1. Co2 Ir1 Ti3 (#123): r2SCAN (remark: doubtful) V/N 13.9 Å3/atom
2. Ti3TaAl2N2 (P3m1): OFR2 V/N 13.1 Å3/atom
3. HfRuFeGe (F-43m): SevenNet-0 (machine-learned potential) V/N 14.4 Å3/atom
4. Al1 N2 Sc1 (#12): HISS V/N 9.8 Å3/atom
5. GeSi2C3 (P3m1): MACE-MPA-0 (machine-learned potential) V/N 11.1 Å3/atom
6. Ba1 In1 Sr1 (#216): PBEsol V/N 45.0 Å3/atom
7. Ba2 In1 O6 Ta1 (#225): r2SCAN V/N 14.3 Å3/atom
8. Sc4Co (I4/m): PBEsol V/N 20.0 Å3/atom